Calculations on the (11-20) surface of hexagonal MnCoGe in P63/mmc (6.0 Å film) with PBEsol yield a surface energy γ of 1.99 J m-2. Calculations on the (10-10) surface of hexagonal YbAuSb in P63mc (12.1 Å film) with r2SCAN yield a surface energy γ of 0.93 J m-2. With MS1, we obtain for the (100) surface of Al2MoO6 in P42/mnm (4.5 Å film) (remark: doubtful: it includes the strain energy of another functional's geometry) a surface energy γ of 0.98 J m-2. With PBEsol, we obtain for the (001) surface of orthorhombic CeSI in Pbca (3.7 Å film) a surface energy γ of 0.57 J m-2.